First-principles data

an adatom of Au on free-standing monolayer 2H-WSe2 by dielectric-dependent range-separated hybrid r²SCAN → most stable charge with Fermi level in mid gap 0.00 e, highest stable charge 1 e, lowest stable charge -1 e
gas-phase reaction Al(CH3CH(CH3)O)(N(CH3)2)2 → Al(N(CH3)2)2 + CH3CH(CH3)O by r²SCAN+rVV10//PBE0-D3(BJ) (remark: not checked against measurements) → reaction enthalpy at 298 K 457.1 kJ/mol
AlFI2 adsorbed on Al-terminated γ-TiAl(110) by detailed balance with unit sticking on rev-vdW-DF2 (remark: this method missed its lab check on binding energies; some starts fell apart, so it may be short-lived) → log10 of the desorption rate constant in s⁻¹ (200 °C) -6.7, log10 of the desorption rate constant in s⁻¹ (300 °C) -2.5, log10 of the desorption rate constant in s⁻¹ (400 °C) 0.4
surface reaction CH2C(CH2)NH2* → CH2C(CH2)NH* + H* on the Ni-terminated δ-Ni2Si(100) surface (axes b < a < c) by optB88-vdW//rev-vdW-DF2 (remark: the same calculation in rev-vdW-DF2 missed its lab check) → activation barrier from the adsorbed reactant 1.38 eV
zinc-blende silicon carbide, O–vacancy defect pair (O_{C}–V_{Si}), 3C polytype, charge +1, spin 3/2, about C3v symmetry, nucleus: C with 3 Si at 1.84 to 1.85 Å, with the most spin, mean of 3 alike by r²SCAN on HSE06 geometries (remark: a state with opposed spins is lower; not HSE06's ground state; in a test radical the isotropic part was over 25% off the all-electron value) → isotropic ¹³C hyperfine coupling a 52.4 MHz, axial ¹³C hyperfine coupling b (A∥ = a + 2b) 21.8 MHz
amorphous In-Ga-Zn oxide (In:Ga:Zn = 1:2:1), O atom (bonded to 2 Ga and 1 Zn; 2.52 Å from the defect) at interstitial H (charge -1; as a hydroxyl; nearest metals Ga at 2.3 Å, Zn at 2.3 Å, In at 2.6 Å, Ga at 2.8 Å and Ga at 3.0 Å) by LAK on r²SCAN geometries (remark: such values missed their lab check; a learned potential made the glass; it may ionize in a larger cell; metals trap two of the electrons, and in HSE06 such forms are almost never as stable as charge +1) → quadrupole coupling C_Q of ¹⁷O 5.32 MHz
amorphous Si3N4 with 4.3 NH2 and 4.3 NH per nm², reaction WF6 → WF5* + F* at a full inhibitor layer of acetylacetone (enol) (bound by Hacac + NH2* → C5H7O2* + NH3; 3.4 per nm²), 1.16 nm² cell by r²SCAN+rVV10 (remark: not checked against measurements; its edge-sharing tetrahedra may be unusually reactive; one patch of a glass that a learned potential made; the slab has a lower form) → reaction energy (from the separated reactants to the adsorbed products) 0.13 eV
InGaZnO4 quenched into the amorphous state at 3 K ps⁻¹, O atom (neighbours Ga at 1.94 Å (which has 5 O), Zn at 2.06 Å (4 O), In at 2.25 Å (5 O), In at 2.31 Å (5 O); 2.73 Å from the defect) at an O vacancy holding one H (charge +1; as H on metal; the missing O was bonded to 3 In and 1 Zn; nearest metals Zn at 2.0 Å, In at 2.0 Å, In at 2.7 Å, In at 3.1 Å and Ga at 3.3 Å) by LAK ΔSCF on r²SCAN geometries (remark: not checked against measurements; a learned potential made the glass; without the cell's charged background, about 0.2 eV higher per unit of positive charge) → core-level O 1s binding-energy shift (relative to its element's mean in the defect-free film) 0.17 eV
adsorbate-free Mo (110) facet, surface Mo atom (bonded to 10 Mo, and to O and C of the adsorbate; 0.1 Å above the adsorbate-free surface's top heavy atom) beside the adsorbed product of the step OMe* → O* + CH3* (earlier: OMe is adsorbed alone), 0.89 nm⁻² coverage by r²SCAN ΔSCF on r²SCAN+rVV10 geometries (remark: the product may have lower forms) → core-level Mo 3d5/2 binding energy (from the Fermi level, calibrated to one measured line) 227.91 eV, core-level Mo 3d5/2 binding-energy shift (relative to the substrate's own line) 0.02 eV, initial-state part of the Mo 3d5/2 shift (relative to the substrate's own line) 0.10 eV, final-state (screening) part of the Mo 3d5/2 shift (relative to the substrate's own line) -0.08 eV
H2SO4-promoted Si–N hydrolysis of the silicon nitride model cluster Si(NH2)3-N(SiH3)2 in water, microsolvated by 3 additional H2O, c(preassociated etchant) = 1 mol/L, associative path by ωB97M-V/C-PCM//B3LYP-D4 (remark: this method missed its lab check; probably overstates the barrier, as another protonated group would leave first; ωB97M-V's Si-N barriers are far below those from measured etch rates) → Gibbs energy barrier at 25 °C (largest rise from the reactants or any minimum reached first, even off the path) 98.5 kJ/mol, log10 of the Eyring rate per bond in s⁻¹ (25 °C, 1 mol/L of preassociated etchant) -4.5
wurtzite AlN co-doped with In (12.5% of cation sites) and Y (12.5% of cation sites), zero external stress, random alloy modelled by one Al36In6Y6N48 SQS by HSE06 (remark: this method missed its lab check) → calculated band gap (counting any defect levels) 3.92 eV
beta-Ga2O3 (space group C2/m), vacancy of Ga next to a vacancy of O, charge 0, spin 1/2, on the Ga site with 4 O at a mean 1.84 Å and the O site with 3 Ga at a mean 1.91 Å, about Cs symmetry by r²SCAN on HSE06 geometries → net spin on all the Ga atoms -0.02 electrons, net spin on all the O atoms 1.02 electrons